{"compound": "VRe7", "space_group": "P4/mmm", "method": "r²SCAN", "volume [Å³ per atom]": 14.6}
{"compound": "IrCoSi", "space_group": "P4/nmm", "method": "vdW-DF-C09", "remark": "doubtful: it includes the strain energy of another functional's geometry", "formation energy [eV per atom]": -0.41}
{"compound": "Rb2Sn2O3", "space_group": "R-3m", "system": "sheared by +1.2% between the [1-100] and [0001] axes", "method": "GGA-PBEsol", "remark": "doubtful", "static dielectric constant": 10.5}
{"compound": "hematite (Fe2O3)", "system": "sheared by +1.12% between the [11-20] and [0001] axes", "method": "r²SCAN", "magnetic moment [μB per atom]": 2.00, "expt.": "unstrained Fe2O3 (α (hematite), R-3c): saturation moment per atom = 0.002 μB (in a saturating field, along perpendicular to [111], weak ferromagnetic moment of canted antiferromagnet)"}
{"compound": "VTiNbS6", "space_group": "R3", "system": "lattice parameters set to VHfNbS6 values", "method": "optB88-vdW", "magnetic moment [μB per atom]": 0.18}
{"compound": "B2 VRu", "space_group": "Pm-3m", "method": "RPA@PBEsol", "remark": "doubtful: it includes the strain energy of another functional's geometry", "formation energy [eV per atom]": -0.27}
{"compound": "RuCo3Ag", "space_group": "R3m", "system": "on the lattice of RuCo3Cu", "method": "GGA-PBEsol", "mean distance to the nearest neighbour [Å]": 2.408, "mean distance from the Ag site to its 12 nearest neighbours [Å]": 2.617}
{"compound": "Cr2NiCu", "space_group": "P4/mmm", "method": "PET-OMat-S (machine-learned potential)", "shear modulus (Hill average) [GPa]": 79.87, "Young's modulus (Hill average) [GPa]": 212.8, "highest zone-centre vibration of the computed cell [cm⁻¹]": 291.2, "Poisson's ratio (Hill average)": 0.332}
{"compound": "HfAg", "space_group": "P4/nmm", "system": "sheared by +2.25% between the [100] and [001] axes", "method": "rSCAN", "density of states within about 0.2 eV of the Fermi level [states/eV per atom]": 0.520, "mean Fermi velocity [10⁵ m/s]": 4.793, "energy relative to the unstrained cell [meV/atom]": 2.337, "shear stress [GPa]": 1.715}
{"compound": "CaNiCl4", "space_group": "I4/mcm", "method": "HSE", "volume [Å³ per atom]": 22.5}
{"compound": "coesite (SiO2)", "system": "(100) biaxial strain, ε = +2%", "method": "SevenNet-0 (machine-learned potential)", "energy relative to the unstrained cell [meV/atom]": 5.911, "mean in-plane stress, positive in tension [GPa]": 4.028}
{"compound": "W3GaC2", "space_group": "P63/mmc", "system": "(0001) plane strained biaxially by -2.4%, remaining dimensions unchanged", "method": "SCAN", "density of states within about 0.4 eV of the Fermi level [states/eV per atom]": 0.581}
{"compound": "Hf2GeSiO8", "space_group": "P2/m", "system": "lattice parameters set to Hf2SnSiO8 values", "method": "r²SCAN", "mean distance to the nearest neighbour [Å]": 1.931, "mean distance from the Ge site to its 6 nearest neighbours [Å]": 1.972}
{"compound": "SrCr7O12", "space_group": "Im-3", "method": "MACE-MPA-0 (machine-learned potential)", "remark": "without LO-TO splitting", "highest zone-center phonon [cm⁻¹]": 495}
{"compound": "Pd7Al", "space_group": "Fm-3m", "method": "HSE", "volume [Å³ per atom]": 14.7}
{"compound": "Mo4CoGaS8", "space_group": "F-43m", "method": "r²SCAN", "density of states within about 0.4 eV of the Fermi level [states/eV per atom]": 0.329, "spin polarisation near the Fermi level [%]": -70.43, "largest spin moment on one atom [μB]": 1.022}